- β-Si3N4 (space group P63/m), C on N's site next to a vacancy of N, charge -1, spin 1/2, on the N site with 3 Si at a mean 1.73 Å and the N site with 3 Si at a mean 1.74 Å, about Cs symmetry, nucleus: N with 3 Si at 1.72 to 1.77 Å, 4.22 Å from the atom with the most spin, mean of 2 alike: r2SCAN on HSE06 geometries ¹⁴N quadrupole coupling constant e²qQ/h -2.30 MHz, spin-up minus spin-down electron count in the atom's Voronoi cell 0.025 electrons